{"formula": "amorphous In-Ga-Zn-O (In:Ga:Zn = 1:2:1)", "case": "Ga atom (bonded to 4 O; to 5 O without the defect; 2.68 Å from the defect) at an O vacancy holding one H (charge +1; as H on metal; the missing O was bonded to 3 Ga; nearest metals Ga at 1.7 Å, Ga at 2.7 Å, Zn at 3.2 Å, Ga at 3.3 Å and Zn at 3.5 Å)", "xc": "r²SCAN", "remark": "such values missed their lab check; a learned potential made the glass", "C_Q(⁷¹Ga) [MHz]": -14.5, "asymmetry parameter of the nuclear quadrupole interaction": 0.52}
{"formula": "amorphous InGaZnO4 (cooled at 3 K/ps)", "case": "Ga atom (bonded to 4 O; 2.88 Å from the defect) at an O vacancy (charge +2; the missing O was bonded to 2 In, 1 Ga and 1 Zn; nearest metals In at 2.4 Å, In at 2.5 Å, Zn at 2.5 Å, Ga at 2.9 Å and Ga at 3.4 Å)", "xc": "r²SCAN", "remark": "such values missed their lab check; a learned potential made the glass", "C_Q(⁷¹Ga) [MHz]": 22.0, "asymmetry parameter of the nuclear quadrupole interaction": 0.72}
{"formula": "amorphous In-Ga-Zn-O (In:Ga:Zn = 1:1:2)", "case": "Ga atom (bonded to 5 O; 3.99 Å from the defect) at an O vacancy (charge 0; the missing O was bonded to 1 Ga and 2 Zn; nearest metals Ga at 1.5 Å, Zn at 1.6 Å, Zn at 2.0 Å, Zn at 3.5 Å and Zn at 3.6 Å)", "xc": "LAK on r2SCAN geometries", "remark": "such values missed their lab check; a learned potential made the glass", "C_Q(⁷¹Ga) [MHz]": -21.3}
{"formula": "amorphous oxide of Ga and Zn in the atomic ratio 1:1", "case": "Ga atom (bonded to 3 O; to 4 O without the defect; 1.84 Å from the defect) at an O vacancy (charge 0; the missing O was bonded to 2 Ga and 2 Zn; nearest metals Zn at 1.7 Å, Ga at 1.8 Å, Ga at 1.8 Å, Zn at 2.6 Å and Zn at 3.1 Å)", "xc": "LAK on r2SCAN geometries", "remark": "such values missed their lab check; a learned potential made the glass", "C_Q(⁷¹Ga) [MHz]": 28.7}
{"formula": "glassy Ga2O3", "case": "Ga atom (bonded to 4 O; 3.82 Å from the defect) at an O vacancy (charge 0; the missing O was bonded to 4 Ga; nearest metals Ga at 1.4 Å, Ga at 2.0 Å, Ga at 2.1 Å, Ga at 2.2 Å and Ga at 3.4 Å)", "xc": "LAK on r2SCAN geometries", "remark": "such values missed their lab check; a learned potential made the glass", "C_Q(⁷¹Ga) [MHz]": 23.3}
{"formula": "amorphous In-Ga-Zn-O (In:Ga:Zn = 4:2:3)", "case": "Ga atom (bonded to 5 O at 1.86 to 2.00 Å), defect-free, quenched sample 4", "xc": "r2SCAN with semicore states", "remark": "such values missed their lab check; a learned potential made the glass", "C_Q(⁷¹Ga) [MHz]": 8.3}
{"formula": "amorphous In-Ga-Zn-O (In:Ga:Zn = 1:4:1)", "case": "Ga atom (bonded to 6 O; 3.73 Å from the defect) at interstitial H (charge -1; as H on metal; nearest metals Ga at 1.6 Å, Ga at 1.7 Å, Ga at 2.9 Å, Ga at 3.1 Å and Ga at 3.2 Å)", "xc": "r²SCAN", "remark": "such values missed their lab check; a learned potential made the glass; usually not the lowest form at this charge; the sign means little, as η is near 1", "C_Q(⁷¹Ga) [MHz]": -12.6, "asymmetry parameter of the nuclear quadrupole interaction": 0.92}
{"formula": "amorphous In-Ga-Zn-O (In:Ga:Zn = 1:3:2)", "case": "Ga atom (bonded to 5 O; 2.62 Å from the defect) at an O vacancy holding two H (charge +2; as one H on metal and a hydroxyl; the missing O was bonded to 2 In, 1 Ga and 1 Zn; nearest metals Ga at 1.7 Å, In at 2.2 Å, Zn at 2.6 Å, In at 2.7 Å and Ga at 3.7 Å)", "xc": "LAK on r2SCAN geometries", "remark": "such values missed their lab check; a learned potential made the glass", "C_Q(⁷¹Ga) [MHz]": 16.1}